Computed values

RPBE run on H at the (10-13)[1-210] symmetric tilt grain boundary in hcp Ru, one solute atom per 0.67 nm² (remark: the same calculation in r2SCAN missed its lab check) finished: segregation energy from an interstitial site in bulk Ru (negative if bound) (most stable site) = -0.22 eV